DFT results

| compound | symmetry | theory | CBM effective mass [m0] |
|---|---|---|---|
| AgMnP₂O₇ | P2₁/c, No. 14 | r2SCAN+U | 6.50 |
| Na₂HoWO₄(PO₄) | Ibca, No. 73 | DFT-r2SCAN | 3.80 |